We ran HSE06 on r2SCAN geometries on an O atom (of a hydroxyl; neighbours Zn at 2.08 Å (which has 5 O), Zn at 2.11 Å (4 O), In at 2.19 Å (5 O); H at 0.975 Å; 0.98 Å from the defect) at interstitial H (charge +1; as a hydroxyl; nearest metals Zn at 2.5 Å, Zn at 2.5 Å, In at 2.7 Å, Ga at 3.0 Å and Ga at 3.0 Å) in melt-quenched amorphous InGaZnO4 (quench rate 270 K/ps) (remark: such values missed their lab check; a learned potential made the glass) and found that its NQCC C_Q for ¹⁷O is -5.92 MHz and its quadrupolar asymmetry parameter η_Q is 0.52.